First-principles data

PBEsol gives a single W adatom on the Ta(110) surface alloy with 25 at.% Au in the outermost layer (remark: the same calculation in r2SCAN+rVV10 missed its lab check on metal adatoms; the added element's arrangement is assumed) an adsorption energy from the free atom (negative if bound) of -6.868 eV.
PBEsol predicts that polar orthorhombic ZrO₂ (Pca2₁) with C on 1.56% of anion sites, charge-compensated by vacancies on 1.56% of O sites (Zr₃₂CO₆₂ cell at its equilibrium lattice parameters) has a mean static permittivity (at fixed strain) of 28.7, a static permittivity along the long axis a (at fixed strain) of 22.6, a static permittivity along b (at fixed strain) of 31.1 and a static permittivity along the polar axis c (at fixed strain) of 32.3.
r2SCAN predicts that the copper–aluminum complex (Cuᵢ–Al_Si) in α-quartz silicon(IV) oxide (space group #154) (charge state +1, C1 symmetry) has a mean distance from Al to 2 O neighbours (for the defect's Al) of 1.684 Å and a net spin moment of 1 μB.
HSE06 predicts that the magnesium–carbon complex (Mg_Zr–C_O) in m-zirconium(IV) oxide (charge +1, spin 1/2, on the O site with 3 Zr at a mean 2.09 Å, about C1 symmetry, nucleus: Zr with 7 O at 2.10 to 2.20 Å, 3.36 Å from the atom with the most spin) (remark: this charge is never the stable one) has a quadrupole coupling eQVzz/h of ⁹¹Zr of -30.0 MHz, a field-gradient asymmetry η of 0.72, a net spin on the atom (in its Voronoi cell) of 0.009 electrons, a net s spin on the atom (in its PAW sphere) of 0.002 electrons, a net p spin on the atom (in its PAW sphere) of 0.001 electrons and a net d spin on the atom (in its PAW sphere) of 0.006 electrons.
rev-vdW-DF2 predicts that the band of the Ge-B stretch of BH2 bonded to two Ge (mixed with the skeletal bend at GeH bonded to B and two Ge; the higher in wavenumber of 2 such; one mode per cell) at the reacting site after the step BH3(g) → BH2* + H* (at the two atoms of one dimer (bare Ge and bare Ge)) on bare germanium (001) surface with a 2×1 reconstruction (2.6 nm² per periodic cell) (remark: not checked against measurements; other bonds also changed, which the equation doesn't show; the product may have lower forms) has an infrared intensity (per cell, field normal to the surface) of 0.7 km/mol.
r2SCAN+rVV10 predicts that a lone Ta atom adsorbed on Al(111) with both in-plane lattice constants expanded by 1.5% has a distance to the nearest Al atom (at the easiest hop's saddle) of 2.47 Å, a height above the clean surface's outermost atom (at the easiest hop's saddle) of 1.70 Å and a magnitude of its Hirshfeld spin moment (at the easiest hop's saddle) of 1.20 μB.
r2SCAN+rVV10 + harmonic transition-state theory on rescaled r2SCAN geometries and vibrations gives F migration by the interstitial mechanism in MoP (space group P-6m2) (in the fastest direction, along [001]) (remark: not checked against measurements) a log10 of the diffusivity in m²/s (100 °C) of -41.2, a log10 of the diffusivity in m²/s (400 °C) of -25.3, a log10 of the diffusivity in m²/s (800 °C) of -17.9, an activation energy of diffusion (Arrhenius slope at 400 °C) of 2.65 eV and a log10 of the diffusion prefactor D0 in m²/s (400 °C) of -5.4.
HSE06 ΔSCF on r2SCAN geometries predicts that an O atom (neighbours Zn at 1.96 Å (which has 4 O), Zn at 2.01 Å (4 O), Zn at 2.09 Å (3 O), In at 2.11 Å (5 O); 2.73 Å from the defect) at an O vacancy holding one H (charge -1; as H on metal; the missing O was bonded to 2 In and 2 Zn; nearest metals Zn at 1.8 Å, In at 1.8 Å, Zn at 2.3 Å, In at 2.3 Å and Zn at 3.3 Å) in amorphous indium-zinc oxide (2:1 In:Zn) (remark: not checked against measurements; a learned potential made the glass; the structure isn't a minimum in HSE06; it may ionize in a larger cell; metals trap two of the electrons, and in HSE06 such forms are almost never as stable as charge +1; without the cell's charged background, about 0.2 eV higher per unit of positive charge) has a core-level O 1s binding-energy shift (relative to its element's mean in the defect-free film) of 0.02 eV.
HSE06 on r2SCAN geometries predicts that an O atom (bonded to 1 In and 2 Ga; 2.96 Å from the defect) at interstitial H (charge -1; as H on metal; nearest metals Ga at 1.5 Å, Ga at 2.3 Å, Ga at 2.9 Å, Ga at 3.3 Å and In at 3.4 Å) in amorphous indium-gallium oxide (1:5 In:Ga) (remark: such values missed their lab check; a learned potential made the glass; usually not the lowest form at this charge) has a quadrupole coupling C_Q of ¹⁷O of 6.33 MHz.
ωB97M-V/C-PCM//B3LYP-D4 gives Si–Ge bond cleavage in SiH₂(OH)-GeH₃ (a cluster model of SiGe) by NH₂O⁻ in aqueous solution (microsolvated by 3 extra waters, 1 mol/L etchant, associative route) (remark: this method missed its lab check) a Gibbs energy of the product complex relative to the separated reactants (25 °C) of -97.8 kJ/mol.
harmonic transition-state theory on optB88-vdW//rev-vdW-DF2 predicts that the reaction Hacac* → acac* + H* on Ni/Si-terminated NiSi(010) (axes b < a < c) (Hacac: acetylacetone (enol), acac: acetylacetonate) (remark: the same calculation in rev-vdW-DF2 missed its lab check on barriers) has a log10 of the forward rate constant in s⁻¹ (200 °C) of 11.3, a log10 of the forward rate constant in s⁻¹ (300 °C) of 11.7, a log10 of the forward rate constant in s⁻¹ (400 °C) of 11.9, a log10 of the backward rate constant in s⁻¹ (300 °C, per site at unit coverages) of 2.1 and a log10 of the reaction probability per collision from the gas (300 °C) of 0.0.
ωB97X-D3(BJ) gives the reactant complex of the gas-phase abstraction Ir(EtCp)(CO)2 + O → Ir(cyclo[C(CH2CH2)CHCHCHCH])(CO)2 + OH (triplet electronic state) a C-H distance (bond that the reaction breaks) of 1.10 Å, a C-H Mayer bond order (bond that the reaction breaks) of 0.97, a O-H distance (bond that the reaction forms) of 2.57 Å and a O-H Mayer bond order (bond that the reaction forms) of 0.00.
transition-state theory with Eckart tunneling on CCSD(T)//ωB97X-D3(BJ) gives the gas-phase formation of MoO(NH₂NH)Cl₂ and HCl from MoOCl₃ and N₂H₄ by protonolysis (remark: the same calculation in ωB97M-V missed its lab check on rates; overstated, as the saddle lies below the reactants; its basis overbinds saddles with such heavy atoms, so the barrier is probably too low) a log10 of the rate constant in cm³ molecule⁻¹ s⁻¹ (100 °C, high-pressure limit) of -12.2, a log10 of the rate constant in cm³ molecule⁻¹ s⁻¹ (200 °C, high-pressure limit) of -12.9, a log10 of the rate constant in cm³ molecule⁻¹ s⁻¹ (300 °C, high-pressure limit) of -13.3 and a log10 of the rate constant in cm³ molecule⁻¹ s⁻¹ (400 °C, high-pressure limit) of -13.6.
r2SCAN on r2SCAN+rVV10 geometries gives one triplet O2 molecule in vitreous GeO₂ (energetically preferred site in one glass model, centered 2.96 Å from the nearest atom of the unperturbed network, closest approach O–O at 2.95 Å) (remark: not checked against measurements; a learned potential made the glass; the search can miss sites where the gas takes an electron or reacts) a solution energy (from the free gas, negative if bound) of -0.08 eV.
ωB97M-V/SMD//B3LYP-D4 predicts that the third transition state in the aqueous cleavage of the Ge-Ge bond of Ge(GeH3)(OH)2-GeH3 (a cluster model of germanium) by OH⁻ (4 further explicit waters, etchant at 1 mol/L, associative path; at this point: H transfer) has an intrinsic atomic orbital charge on the central Ge of 1.31 e and an intrinsic atomic orbital charge on the leaving Ge of -0.08 e.
PBEsol predicts that the band of the antisymmetric Mo-N stretch of N bonded to two C and two Mo (mixed with the skeletal bend at N bonded to two C and two Mo; one mode per cell) at the reacting site before the step NMe2* + H* → HNMe2 (earlier: HNMe2 dissociates at a bond to H) on pristine Mo(110) (1.1 nm² per periodic cell) has a mean length of the stretching bonds of 2.181 Å.
HSE06-D3(BJ)//r2SCAN+rVV10 gives the reaction SiH4(g) + H* → SiH3* + H2(g) (exchange with a surface group; the molecule's Si atom gives one of its own H atoms to the leaving group, and takes the surface's) at a surface Si atom on H-terminated 4H-SiC(0001) (in-plane supercell area 0.98 nm²) (remark: not checked against measurements; the path's product lies well above the lowest) a reaction energy (from the separated reactants to the separated products) of 1.66 eV, a reaction energy (from the separated reactants to the adsorbed products, before desorption) of 1.60 eV and a desorption energy of the gaseous product of 0.06 eV.
r2SCAN + one-dimensional multiphonon theory with HSE06 coupling gives the vacancy–sulfur complex (Vac_Al–S_N) in 2H-aluminium nitride (spin magnetic moments of 2 and 1 μB in charge states 0 and -1, respectively, metastable in charge state -1) (remark: other routes probably dominate; such values missed their lab check badly, and real capture can be far faster) a direct multiphonon capture cross-section at 300 K (hole capture at charge -1) of 3.3e-18 cm².
PBE0-D3(BJ)/SMD//B3LYP-D4 predicts that the rupture of the Si–N linkage of Si(NH₂)₃–NHSi(OH)₃ (a molecular model of silicon nitride) by HF and H₃O⁺ acting together in water (microsolvated by 3 additional H2O, c(preassociated etchant) = 1 mol/L, associative path) (remark: this method missed its lab check) has a Gibbs energy of the reactant complex relative to the separated reactants (25 °C) of -50.4 kJ/mol and a Gibbs energy of the second transition state relative to the separated reactants (Si-O forms, 25 °C) of -74.7 kJ/mol.
PW6B95-D3(BJ)//ωB97X-D3(BJ) predicts that the MoBr₃I···AlBrI₂ product complex formed by gas-phase ligand exchange between MoBr₄ and AlI₃ (triplet electronic state) (remark: not checked against measurements) has an enthalpy at 298 K relative to the separated reactants of -90.6 kJ/mol.
r2SCAN with semicore states gives a Ga atom (bonded to 4 O at 1.85 to 1.88 Å) (the higher in coupling of 2 such) in amorphous In-Ga oxide (In:Ga = 1:2) (defect-free, quenched sample 3) (remark: such values missed their lab check; a learned potential made the glass) a quadrupole coupling C_Q of ⁷¹Ga of 18.4 MHz.
RPBE//rev-vdW-DF2 predicts that N₂H₄* on Ru(101̄5) bearing 2.4 pre-adsorbed N,N′-dimethylacetamidinate (Me-amd) ligands per nm² (1.69 nm² cell, Me-amd: N,N'-dimethylacetamidinate) (remark: the same calculation in rev-vdW-DF2 missed its lab check on clean surfaces) has an adsorption energy (negative if bound) of -0.28 eV.
a collision-limit estimate on r2SCAN-D4//PBE0-D3(BJ) predicts that the gas-phase reaction MgCp(OtBu) → MgCp + OtBu (remark: not checked against measurements) has a log10 of an upper bound on the high-pressure rate constant in s⁻¹ (200 °C) of -23.8, a log10 of an upper bound on the high-pressure rate constant in s⁻¹ (300 °C) of -16.5 and a log10 of an upper bound on the high-pressure rate constant in s⁻¹ (400 °C) of -11.3.
LAK on r2SCAN geometries gives a Ga atom (bonded to 4 O; 3.67 Å from the defect) at an O vacancy (charge +2; the missing O was bonded to 3 In and 1 Ga; nearest metals In at 2.1 Å, Ga at 2.4 Å, In at 2.5 Å, In at 2.7 Å and Ga at 3.3 Å) in amorphous indium-gallium oxide (3:1 In:Ga) (remark: such values missed their lab check; a learned potential made the glass) a quadrupole coupling C_Q of ⁷¹Ga of -23.8 MHz.